Simulation summary

- KTl2LaS3 (P21/m): r2SCAN+rVV10 pressure coefficient of the mean refractive index 83.96 10⁻³ per GPa, highest AO figure of merit for longitudinal acoustic waves 659.00 10⁻¹⁵ s³/kg, maximum Brillouin figure of merit n⁷p²/(ρv) 3224 10⁻⁹ m² s/kg
- Lu$_{3}$O$_{4}$Br (Cmcm): HSE06 hybrid DFT computed E$_{g}$ (direct) 5.72 eV
- Mo$_{7}$Si (Pm$\bar{3}$): r2SCAN meta-GGA net magnetic moment μ 0.0 Bohr magnetons per atom
- Ba4As2Se (I-42d), temperature: 600, bands: hse06, carriers: holes, doping: 19: phonons at Γ and the response to a field (r2SCAN+rVV10) static permittivity entered in the AMSET transport calculation 20.5, effective POP energy 19 meV
- ZrBa$_{6}$O$_{8}$ (Fm$\bar{3}$m): DD-r2SCANH with spin-orbit coupling offset of the lowest direct gap above the band gap computed with DD-r²SCANH 0.00 eV
- GeSi$_{3}$C$_{4}$(114) (P$\bar{4}$m2): r2SCAN meta-GGA E$_{vac}$ − E$_{VBM}$ 5.5 eV
- AgCuF5 (P-1): r2SCAN meta-GGA computed band gap 0.7 eV
- Ga$_{4}$ZnN$_{5}$ (I$\bar{4}$): r2SCAN meta-GGA charge-current spin polarization P$_{j}$ (majority spin positive) 0.00 %, minimum directional plasma frequency 2.98 eV, ω$_{p}$ (maximum over directions) 3.04 eV, product of bulk resistivity and electron mean free path 18.4 10⁻¹⁶ Ω m², best-axis ρλ product 18.3 10⁻¹⁶ Ω m², highest ρλ among the transport axes 18.5 10⁻¹⁶ Ω m²